DFT results

Formula & Space group & Case & Method & Result & measured \\
\hline
RuO4 & I-42m & at 1.5 GPa & r2SCAN+D3(BJ) & computed smallest direct gap 2.626 eV & - \\
magnesium selenide (MgSe) & #160 & - & HSE06 & computed band gap 3.63 eV & MgSe (zinc blende, F-43m): band gap 4.05 eV (300 K) \\
Cu₂GaBS₄ & #82 & - & r²SCAN & hole mass (harmonic mean over directions) 0.914 m_e & - \\
GaAlNSb & #115 & - & PBEsol & density of states within about 0.2 eV of the Fermi level 0.343 states/eV per atom & - \\